Computed values

Calculations on Pd₁₂Au₃Sb in P4/mmm with N12 yield an average DOS within approximately ±0.4 eV of the Fermi level of 1.081 states/eV per atom. Calculations on a neutral Sc vacancy (V(Sc)) in ScCu₅ in F4̄3m (48 atoms/cell) with rev-vdW-DF2 yield an average DOS within approximately ±0.4 eV of the Fermi level of 0.530 states/eV per atom. With M11-L, we obtain for an As-on-Si substitution (As(Si)) (site 2 of 3) in Sr₂Pd₃ZnSi₄ in P4̄m2 (dopant: As, 25%) an average DOS within approximately ±0.4 eV of the Fermi level of 0.425 states/eV per atom. With r²SCAN, we obtain for La₂CuIn₇ in P4mm an average DOS within approximately ±0.4 eV of the Fermi level of 0.376 states/eV per atom. With r²SCAN, we obtain for Ta substituting for Ti (12-fold site) in Ti6Ga2C in P4/mmm (1 in 24) an average DOS within approximately ±0.4 eV of the Fermi level of 0.923 states/eV per atom. Calculations on a Cd-on-Mn substitution (Cd(Mn)) in tetragonal manganese mononitride (1 in every 16 substituted) with GGA-PBEsol yield an average DOS within approximately ±0.4 eV of the Fermi level of 0.484 states/eV per atom, a spin polarisation near the Fermi level of 4.76 %, a total spin moment per cell of 4.553 Bohr magnetons and a largest on-site spin moment of 2.879 Bohr magnetons. Calculations on VNi₁₄Ge in P4/mmm with optB88-vdW yield an average DOS within approximately ±0.4 eV of the Fermi level of 1.429 states/eV per atom, a spin polarisation near the Fermi level of -29.73 % and a largest on-site spin moment of 0.521 Bohr magnetons. Calculations on RhIrPt₂ in F222 with HSE yield an average DOS within approximately ±0.4 eV of the Fermi level of 0.921 states/eV per atom and a formation energy referenced to the I4/mmm phases of RhPt₃ and RhIr₃ of 28.84 meV/atom. Calculations on Y substituting for Hf (6-fold site) in Hf3Co4Ge2Si2 in C2/m (1 in 9) with r²SCAN yield an average DOS within approximately ±0.4 eV of the Fermi level of 0.603 states/eV per atom. Calculations on an Ag-on-Ru substitution (Ag(Ru)) in Ta₃Ru in Fm3̄m (1 in every 8 substituted) with GGA-PBEsol yield an average DOS within approximately ±0.4 eV of the Fermi level of 0.647 states/eV per atom. Calculations on Pd3Bi in Pmma with rMS-RPBEl yield an average DOS within approximately ±0.4 eV of the Fermi level of 0.543 states/eV per atom. With GGA-PBEsol, we obtain for Hf₉In₂Ga₂₅ in C2/m (small pair separation) an average DOS within approximately ±0.4 eV of the Fermi level of 0.277 states/eV per atom and a binding energy E_b of the defect pair (negative for attraction) of -0.006 eV. Calculations on BaCa₂LaNi in P4/mmm with vdW-DF2 yield an average DOS within approximately ±0.4 eV of the Fermi level of 1.040 states/eV per atom. With vdW-DF2, we obtain for a Ta-on-Zr substitution (Ta(Zr)) in ZrPt₂Se₄Te₂ in P3m1 (1 in every 4 substituted) an average DOS within approximately ±0.4 eV of the Fermi level of 0.346 states/eV per atom. With TM, we obtain for Sn substituting for Si (9-fold site) in LaPd6Si4 in P-6m2 (1 in 12) an average DOS within approximately ±0.4 eV of the Fermi level of 0.459 states/eV per atom. With TM, we obtain for ZrMoN₂ in R3̄ an average DOS within approximately ±0.4 eV of the Fermi level of 0.318 states/eV per atom. With r²SCAN+SOC, we obtain for SrPtGa3 in I4mm an average DOS within approximately ±0.4 eV of the Fermi level of 0.399 states/eV per atom. With rVV10, we obtain for Bi substituting for Ge in LaRh6Ge3As in P-6m2 (1 in 9) an average DOS within approximately ±0.4 eV of the Fermi level of 0.426 states/eV per atom. With GGA-PBEsol, we obtain for a Bi-on-Si substitution (Bi(Si)) (next to 4 C) in disilicon carbide in I4̄m2 (1 in every 20 substituted) an average DOS within approximately ±0.4 eV of the Fermi level of 0.246 states/eV per atom. Calculations on an Os-on-Fe substitution (Os(Fe)) in Ba₃RuFe₂O₉ in P3̄m1 (1 in every 4 substituted) with r²SCAN+rVV10 yield an average DOS within approximately ±0.4 eV of the Fermi level of 0.274 states/eV per atom, a spin polarisation near the Fermi level of 32.46 %, a total spin moment per cell of 22.57 Bohr magnetons and a largest on-site spin moment of 3.930 Bohr magnetons. Calculations on a Sn-on-In substitution (Sn(In)) in Mg₃In in P6₃/mmc (1 in every 12 substituted) with HSE yield an average DOS within approximately ±0.4 eV of the Fermi level of 0.385 states/eV per atom. Calculations on Pd₆Bi₅AsSb₂ in P1 (dopant pair: middle) with MS-B86bl yield an average DOS within approximately ±0.4 eV of the Fermi level of 0.452 states/eV per atom. With DFT-LDA, we obtain for a neutral Ti antisite on the Mo site (Ti(Mo)) in Ti₄NbMo₃C₄ in R3m (24 atoms/cell) an average DOS within approximately ±0.4 eV of the Fermi level of 0.793 states/eV per atom. Calculations on a neutral La vacancy (V(La)) in La₂Ag₄InGa₃ in P4̄m2 (30 atoms/cell) with HISS yield an average DOS within approximately ±0.4 eV of the Fermi level of 0.436 states/eV per atom.